Calculated properties

## C2H5 adsorbed on Si-terminated Mo3Si(110)
optB88-vdW//rev-vdW-DF2 results
remark: the same calculation in rev-vdW-DF2 missed its lab check
formation energy (reference species: CH4(g), H2(g)): 0.72 eV

## gas-phase reaction SiHCl3 + CH3OH → SiCl3OCH3 + H2
transition-state theory with Eckart tunneling on PBE0-D3(BJ)//ωB97X-D3(BJ) results
remark: the same calculation in ωB97M-V missed its lab check on rates
decadic logarithm of the reaction rate constant in cm³ per molecule per second at 100 °C in the high-pressure limit: -29.1
decadic logarithm of the reaction rate constant in cm³ per molecule per second at 200 °C in the high-pressure limit: -26.1
decadic logarithm of the reaction rate constant in cm³ per molecule per second at 300 °C in the high-pressure limit: -24.0
decadic logarithm of the reaction rate constant in cm³ per molecule per second at 400 °C in the high-pressure limit: -22.6

## the aqueous equilibrium [Pt(OH)3(H2O)]⁻ ⇌ [Pt(OH)4]²⁻ + H⁺
r²SCAN-D4/SMD//B3LYP-D4 with no outer waters and a literature proton hydration energy results
remark: the same calculation in ωB97M-V/SMD missed its lab check; the method's mean absolute error on like measurements is 4.0 log units
ionisation constant pKa at 25 °C: 12.0

## a-SiO2/a-InGaZnO4 stack, O atom (bonded to 1 Si at 1.63 Å, 1 Ga at 1.95 Å and 1 Zn at 1.98 Å; 0.2 Å into the amorphous InGaZnO4 from the interface) in a stack
HSE06 ΔSCF results
remark: atoms' shifts narrowly missed their lab check; one small model of the interface
ΔEB(O 1s) referenced to the average line position inside the a-InGaZnO4 layer: 0.50 eV

## gas-phase dissociative ionization e⁻ + RhCp(PH3) → Rh(PH3)⁺ + Cp + 2 e⁻
B2GP-PLYP-D3(BJ)//ωB97X-D3(BJ) results
remark: not checked against measurements; a ground state's spin is unsure
reaction threshold energy from thermochemistry at 0 K: 9.89 eV

## gas-phase dissociative electron attachment e⁻ + Sb(vinyl)2 → Sb(vinyl)⁻ + C2H3
ωB97M-V//ωB97X-D3(BJ) results
remark: not checked against measurements
reaction threshold energy from thermochemistry at 0 K: 1.55 eV

## aqueous cleavage of the Sb-O bond of Sb(OH)2-OSb(OH)2 (a cluster model of the native oxide of a III-V compound of Sb) by acid hydrolysis with H3O⁺, microsolvated by 3 extra waters, 1 mol/L etchant, associative route
ωB97M-V/SMD//B3LYP-D4 results
remark: this method missed its lab check; probably too high, as the hydronium must stay beside the bond
electronic energy of INT3 (adduct) relative to the separated reactants: -48.2 kJ/mol
electronic energy of the product complex relative to the isolated reactants: -42.3 kJ/mol

## interstitial hydrogen in amorphous indium gallium zinc oxide (In:Ga:Zn = 1:3:6), sample #6, 154 atoms
DD-PBE0 + transition-state theory with r²SCAN prefactors results
remark: a learned potential made the glass; the activation energy is too high, to judge by measurements
common logarithm of the defect's effective diffusion coefficient in cm² s⁻¹, 100 °C, EF = EC, trapping at charge -1 included: -18.1
common logarithm of the defect's effective diffusion coefficient in cm² s⁻¹, 200 °C, EF = EC, trapping at charge -1 included: -14.3
common logarithm of the defect's effective diffusion coefficient in cm² s⁻¹, 300 °C, EF = EC, trapping at charge -1 included: -11.8
common logarithm of the defect's effective diffusion coefficient in cm² s⁻¹, 400 °C, EF = EC, trapping at charge -1 included: -10.1

## Ge(OH)2F-OSiH3 + F⁻(aq) (Ge–O cleavage, SiGe oxide cluster model), microsolvated by 3 extra waters, 1 mol/L etchant, associative route
B3LYP-D4/C-PCM results
remark: this method missed its lab check
G(top) − G(bottom) at 25 °C for the two points that set the ωB97M-V barrier: 50.2 kJ/mol

## Ni in place of one Si atom in the top plane of the Si-terminated NiSi2(111) surface, Ni relaxes off the site
rev-vdW-DF2 results
height of Ni relative to the top atomic plane of the clean surface: -2.17 Å
off-centre displacement of the nickel atom: 2.17 Å
nearest Ni–Si separation: 2.42 Å
distance of the nickel atom from the nearest neighboring nickel atom: 2.66 Å
q_Bader(Ni): -0.14 e
largest atomic displacement in the host lattice: 0.16 Å

## the reaction CH3C(CH)CH2* → CH2C(CH)CH2* + H* on Al/Ir-terminated IrAl(110)
RPBE//rev-vdW-DF2 results
activation energy (Ea) relative to the adsorbed reactant state: 1.07 eV

## ZrCp(NMe2)3 adsorbed on bare Cu2O(111), intact molecule, surface coverage 0.81 nm^-2
RPBE-D3//r²SCAN+rVV10 results
remark: not checked against measurements; partly dissociated, with a bond stretched by over 18%; distant slab atoms move, so it may depend on the cell's size; the surface is metastable, as it has a lower form
adsorbate binding energy Eb (more negative = stronger binding): -3.24 eV

## I in place of one Nb atom 0.7 Å below the Si-terminated NbSi2(10-12) surface, I relaxes off the site
BEEF-vdW on rescaled rev-vdW-DF2 geometries results
remark: the same calculation in rev-vdW-DF2 missed its lab check on pure metals; a host atom moved far off its site
E_sub (I from HI(g) − ½H2(g), Nb to Nb(s)): 0.56 eV

## a-InGaZnO4 (low density, 5.24 g/cc), O atom (bonded to 1 Ga and 2 Zn; 3.37 Å from the defect) at an O vacancy (charge 0; the missing O was bonded to 2 In and 2 Zn; nearest metals In at 2.1 Å, In at 2.1 Å, Zn at 2.5 Å, Zn at 2.6 Å and Ga at 3.7 Å)
r2SCAN results
remark: not checked against measurements; a learned potential made the glass; includes a lasting rearrangement of the glass; with the core hole its sign may differ
O 1s XPS binding energy shift (initial-state approximation) referenced to the mean of all O sites in the defect-free film: 0.02 eV
initial-state contribution to the O 1s binding energy shift, referenced to the same atom with no defect present: -0.17 eV

## ZrCl4 adsorbed on amorphous SiO2 with 4.1 Si-CH3 per nm², coverage 0.69 per nm², intact
RPBE-D3//r²SCAN+rVV10 results
remark: not checked against measurements; one small patch, and a learned potential made the glass; at best metastable, as a reacted form is lower in r2SCAN+rVV10
adsorbate binding energy Eb (more negative = stronger binding): -0.68 eV

## beta-Ga2O3, (Fe_Ga + H_i) complex, charge +1, spin 5/2, on the Ga site with 6 O at a mean 2.00 Å, about Cs symmetry, nucleus: Ga with 6 O at 1.93 to 2.08 Å, 3.06 Å from the atom with the most spin, mean of 2 alike
r²SCAN on HSE06 geometries results
⁶⁹Ga quadrupolar coupling constant CQ: 8.82 MHz
spin density integrated over the atom's Voronoi cell: 0.004 electrons

## 4H-CSi, point defect Co_i, 4H polytype, charge 0, spin 1/2, about Cs symmetry, nucleus: Co with 4 C at 1.94 to 2.03 Å and 6 Si at 2.20 to 2.32 Å, part of the defect and with the most spin
HSE06 results
remark: transition-metal guests' couplings missed their lab check; this charge is never the stable one; the orbital term is left out, and may be large
⁵⁹Co principal A value of smallest magnitude: 120 MHz
⁵⁹Co principal A value (middle by magnitude): -125 MHz
⁵⁹Co principal hyperfine coupling constant of largest magnitude: -371 MHz
core spin-polarization correction to the ⁵⁹Co isotropic hyperfine parameter a_iso: -211 MHz

## InP (F-43m) with Mg on 3.7% of the In sites (7.3×10²⁰ cm⁻³), periodic array of neutral dopants, at the undoped r2SCAN+rVV10 lattice, no spin-orbit coupling
TASK on r²SCAN geometries results
remark: the same calculation in HSE06 missed its lab check
doping-induced increase in optical bandgap: 0.400 eV
hole optical effective mass: 0.525 m₀
plasma energy Ep without background dielectric screening: 1.38 eV

## an adatom of O on free-standing monolayer 2H-MoTe2
HSE06 results
remark: the same atoms are lower as another defect; not checked against measurements
E_form (neutral, from O2 gas): 0.34 eV

## Cl2-induced oxidation in water of the Si–Ge linkage in a Si(GeH3)(OH)2–GeH3 cluster representing SiGe, oxidation by a one-step mechanism, 1 mol dm⁻³ etchant, 3 explicit water molecules added
LC-ωPBE-D3(BJ)/SMD//B3LYP-D4 results
remark: this method missed its lab check
G(reactant complex) − G(separated reactants) at 25 °C: 15.6 kJ/mol
free-energy barrier from the separated reactants for formation of the Si–Cl and Ge–Cl bonds with cleavage of the Si–Ge and Cl–Cl bonds at 25 °C: 90.6 kJ/mol
G(product complex) − G(separated reactants) at 25 °C: -361.2 kJ/mol

## wurtzite AlN with 8.33% La on the cation sublattice, the La atoms occupying only every other basal plane, variable-cell relaxation to zero stress, Al44La4N48 supercell
HSE06 on r²SCAN+rVV10 geometries results
remark: this method missed its lab check
calculated E_gap (counting any defect levels): 4.03 eV

## clean (-111)-oriented monoclinic HfO2 surface, surface Hf atom (bonded to 7 O; 1.4 Å below the surface's top heavy atom; one of 3 alike)
PBEsol ΔSCF on r²SCAN+rVV10 geometries results
remark: its lab check passed, but had no case like this; less sure for a transition metal in a compound
hafnium 4f7/2 core-electron binding energy shift (ΔCEBE) from the same level in the substrate: -0.22 eV

## a shorted capacitor of wurtzite Al0.67Sc0.33N (0001) between Pt(111) electrodes, 8 cation planes thick, ordered alloy with zigzag chains of the rarer cation, at +1% biaxial strain, fcc Pt strained to fit the film, abrupt single-domain model, planes counted from the interface that the polarization points away from
r²SCAN+rVV10 results
remark: not checked against measurements
cation–anion polar displacement along the film normal in cation plane 1: 0.41 Å
cation–anion polar displacement along the film normal in cation plane 2: 0.48 Å
cation–anion polar displacement along the film normal in cation plane 3: 0.48 Å
cation–anion polar displacement along the film normal in cation plane 4: 0.47 Å
cation–anion polar displacement along the film normal in cation plane 5: 0.48 Å
cation–anion polar displacement along the film normal in cation plane 6: 0.47 Å

## decomposition CH3N(CH3)CH2C(CH3)O* → CH3N(CH3)CHC(CH3)O* + H* over Ni-terminated δ-Ni2Si(100), indexed with b < a < c
RPBE//rev-vdW-DF2 results
activation energy (Ea) relative to the adsorbed reactant state: 0.91 eV
transition-state level on the energy profile, with the gas-phase reactant as zero: 0.38 eV

## B1-phase Al0.75Sc0.25N with In occupying 4.17% of cation sites, relaxed lattice parameters and positions (zero stress), one Al34Sc12In2N48 SQS, no configurational averaging
r2SCAN results
remark: the same calculation in r2SCAN+rVV10 missed its lab check
energy above the wurtzite phase: 244.6 meV per formula unit

## C (space group Fd-3m), F on C's site, net spin 1 μB at charge +2 and 0 μB at charge +1
r2SCAN results
remark: may be a broken-symmetry spin state; one charge would lose its carrier to a band; this method missed its lab check
(2+/+) double donor level above the valence band: -0.23 eV
(2+/+) double donor level below the conduction band: 4.59 eV

## an extra Sb atom in organosilicate glass (SiCOH) with CH2 as a quarter of its bridges, charge -1, Fermi level at mid-gap, mean over cells' lowest sites
PBEsol on r²SCAN geometries results
remark: not checked against measurements; the glass is a bond-switching model
formation energy in the Sb-rich limit (bulk Sb reference): 3.42 eV
solution energy relative to a free Sb atom: 0.32 eV

## MoOCl4 adsorbed on the hydroxylated monoclinic ZrO2 (-111) surface (4.5 bridging OH/nm²), intact molecule, surface coverage 0.75 nm^-2
RPA+rSE@PBEsol//r²SCAN+rVV10 results
remark: not checked against measurements; a bond of the surface opens
adsorbate binding energy Eb (more negative = stronger binding): -2.39 eV

## bare Ru(0001) surface, C atom (in C4H10NSi; bonded to 2 H, N and C; one of 2 alike) of reacted SiH3(NEt2) (split into C4H10NSi (on Ru) and 3 × H (on Ru)), θ = 0.99 nm⁻²
RPBE ΔSCF on r²SCAN+rVV10 geometries results
remark: its lab check passed, but had no case like this; other products may be lower
binding energy of the C 1s photoemission line (zero at the Fermi level, calibrated using one measured line): 285.34 eV

## amorphous ternary oxide containing indium and zinc in a mole ratio of 1 to 1, O atom (neighbours Zn at 1.92 Å (which has 4 O), Zn at 2.02 Å (4 O), In at 2.13 Å (6 O), Zn at 2.45 Å (5 O); 2.28 Å from the defect) at an O vacancy (charge 0; the missing O was bonded to 1 In and 3 Zn; nearest metals In at 1.5 Å, Zn at 1.7 Å, Zn at 2.4 Å, Zn at 2.4 Å and In at 3.4 Å), broadened by 1 eV, energy scale aligned to the experimental peak of ZnO
r²SCAN with a full core hole results
remark: not checked against measurements; a learned potential made the glass
O K-edge absorption cross section at the 1st of 3 peaks: 1.11 Mb
O K-edge XAS intensity at the top of peak 2 of 3 (as a cross section): 0.75 Mb
σ_peak (O K-edge XAS, peak 3 of 3): 0.40 Mb

## V_O + NH complex near the a-Al2O3/a-In3GaZn2O8 interface, 0.4 Å into the a-Al2O3 from interface 1
r2SCAN results
remark: one site in one model; a lower structure may be missing; not checked against measurements
reaction energy for passivation with N2 and H2 molecules as sources and sinks of atoms (negative if exothermic), EF at mid-gap of amorphous In3GaZn2O8: 2.09 eV
E_pass for NH3 passivation with H2 evolution, negative if exothermic, EF = midgap of amorphous In3GaZn2O8: 3.08 eV

## 4H-SiC:Sn (P63mc, 1.56% of Si sites, [Sn] = 7.6×10²⁰ cm⁻³), neutral dopants periodically arranged on hexagonal sites (4 C neighbors, symmetry 3m), undoped lattice constants from r2SCAN, SOC omitted
HSE06 on r²SCAN geometries results
remark: not checked against measurements; another form is close in energy, and other methods may prefer it
relative conduction band velocity at EF assuming one electron per dopant (doped over undoped, with the dopant-array band-folding correction): 1
Bloch spectral weight of the unfolded CB where EF would lie if each dopant donated one electron: 98 %
site-projected CB weight on Sn (at the filling level for 1 electron/dopant): 1.6 %
percentage contribution of the replaced atom to the undoped conduction band, at the level it would fill to if each dopant gave one electron: 1.1 %